r2SCAN on HSE06 geometries gives the Y–N complex (Y_Al–N_i) in AlN (charge +1, spin 1, about C1 symmetry, nucleus: N with 4 Al at 1.84 to 1.91 Å, 2.89 Å from the atom with the most spin) a quadrupolar coupling constant CQ for nitrogen-14 of 0.38 MHz and a spin-up minus spin-down electron count in the atom's Voronoi cell of 0.031 electrons. r2SCAN on HSE06 geometries predicts that Co on B's site in BN [F-43m] (charge -1, spin 3/2, about Td symmetry, nucleus: N with 4 B at 1.56 to 1.58 Å, 3.0 Å from the atom with the most spin, mean of 12 alike) has a quadrupolar coupling constant CQ for nitrogen-14 of -0.19 MHz and a spin-up minus spin-down electron count in the atom's Voronoi cell of 0.005 electrons. r2SCAN on HSE06 geometries predicts that the Cd–Sn complex (Cd_Ga–Sn_Ga) in GaN (charge +1, spin 1/2, about Cs symmetry, nucleus: N with 3 Ga at 1.95 Å and 1 Cd at 2.25 Å, with the most spin) has a quadrupolar coupling constant CQ for nitrogen-14 of 2.08 MHz and a spin-up minus spin-down electron count in the atom's Voronoi cell of 0.375 electrons.